vdW-DF3-opt2 predicts that a sheet of Sn2SeTe (-1% biaxial strain in its plane) has an E_vac − E_CBM of 3.6 eV.